{"formula": "ordered In0.25Al0.75P", "sg": "P-43m", "case": "Ag at the Al position, ordered phase of the alloy", "xc": "HSE06", "shortest Ag–P separation, defect charge +1 [Å]": 2.45, "off-centre displacement of the Ag atom at charge +1 [Å]": 0.10, "shortest Ag–P separation, defect charge 0 [Å]": 2.48, "off-centre displacement of the Ag atom at charge 0 [Å]": 0.03, "shortest Ag–P separation, defect charge -1 [Å]": 2.48, "off-centre displacement of the Ag atom at charge -1 [Å]": 0.01}